Calculated properties

O6 Pb2 Ru1 Sr1 (P2_1/c); SevenNet-l3i5 (machine-learned potential); Hill shear modulus: 29.36 GPa; VRH Young's modulus: 77.76 GPa; Poisson's ratio (Voigt–Reuss–Hill average): 0.324; polycrystalline longitudinal elastic wave velocity vl: 3.870 km/s; polycrystalline shear wave velocity: 1.974 km/s; Debye temperature from elastic wave velocities: 264.6 K
Ir1 Ni2 Zn3 Zr3 (P-62m), Mn-on-Ni substitution, 1/6 substitution; r2SCAN+rVV10; energy of substitution: 1.64 eV
Ga2 In4 P5 Sb1 (C2/m); DFT-HSE06; E_form: 0.03 eV atom⁻¹
B1 Mg3 N3 (P4/mmm), neutral Mg vacancy (4-fold site), 56-atom supercell, referenced to the pure elements; DFT (LDA) (remark: doubtful: it includes the strain energy of another functional's geometry); ΔEf: 4.92 eV
bcc Au, Sn substitutional, 1/54 substitution; DFT-r2SCAN; cell parameter a: 3.282 Å; mean distance between the dopant and its 8 nearest neighbours: 2.875 Å; per-atom volume change ΔV/V0: 0.498 %
TaVFe2P2 (Pmn21); MS1 (remark: doubtful: it includes the strain energy of another functional's geometry); E_form: -0.72 eV atom⁻¹
Y2CrMnO6 (P21/c), (010) surface, 8.5 Å film; DFT-HSE06 (remark: not the ground state); surface energy: 1.26 J/m2
Pt4Pd3 (Immm); MACE-MPA-0 (machine-learned potential); Hill shear modulus: 56.97 GPa; VRH Young's modulus: 156.6 GPa; Poisson's ratio (Voigt–Reuss–Hill average): 0.374; polycrystalline longitudinal elastic wave velocity vl: 4.101 km/s; polycrystalline shear wave velocity: 1.841 km/s; Debye temperature from elastic wave velocities: 247.8 K
Cu1 F6 Pd1 (R-3), Cd-on-Cu substitution, 1/4 substitution; DFT-r2SCAN; near-EF spin polarization: -99.46 %; net spin magnetization integrated over the cell: 3 Bohr magnetons; maximum site-projected spin moment: 0.833 Bohr magnetons
YSc2N3 (Pmmn), (100) surface, 4.9 Å film; BEEF-vdW (remark: doubtful: it includes the strain energy of another functional's geometry); surface energy: 2.79 J/m2
Cl1 F2 Ge1 Rb1 (P2_1/m); optB88-vdW; CBM effective mass: 1.03 m_0
Pd3InAs (P1), Ag substituting for In (site 1 of 2), 1 in 6; DFT-PBEsol; energy of substitution: 1.22 eV